First-principles data

RbBS$_{2}$, thin film exposing the (11-20) face, thickness of about 8 Å, with substitution of the outermost Rb by K by DFT (PBEsol) => average nearest-neighbor distance 2.121 Å, thickness between the outermost atoms 6.911 Å, nearest-neighbor distance between a substituted site and the rest of the film 3.003 Å
Ca$_{4}$Zn$_{2}$N$_{2}$BiSb (space group No. 139) by LDA (VWN) => electronic DOS in a window of about ±0.4 eV centered on the Fermi energy 0.130 states/eV per atom
Ga2AlPAs2 (space group Imm2) by HSE06 hybrid DFT => calculated bandgap energy 2.09 eV
TaW$_{2}$Mo (space group No. 99), neutral antisite Ta on the W sublattice (8-fold site), 32-atom supercell, elemental reference states by r²SCAN+D3(BJ)-ATM => defect formation energy -0.24 eV